Calculated properties

formula	space group	method	formation energy per atom [eV atom⁻¹]
VRe	No. 221	rSCAN	-0.41